Computed values

When a surface Y atom (bonded to 5 O, and to O of the adsorbate; 0.8 Å below the adsorbate-free surface's top heavy atom) beside reacted acetylacetone (enol) (split into C5H7O2 (on Y) and H (on O)) on clean bixbyite Y<sub>2</sub>O<sub>3</sub>(111) surface (coverage 0.52 × 10¹⁴ cm⁻²) is calculated with PBEsol ΔSCF on r2SCAN+rVV10 geometries (remark: its lab check passed, but had no case like this; its calibration, in a metal, may not carry over; other products may be lower; less sure for a transition metal in a compound), the Y 3d5/2 BE (vs. E<sub>vac</sub> of the adsorbate-free surface, one-point calibration to experiment) is 161.00 eV.